Calculations on a (103)-oriented TaZrSi surface (#62) with DFT (r2SCAN) yield a work function of 4.06 eV.